r2SCAN+rVV10 gives K2HfSe3 (Cmcm) an electron effective mass along [001] of 0.23 m_0, an electron effective mass along a of 1.7 m_0 and an effective mass of electrons along the crystallographic b axis of 5.6 m_0.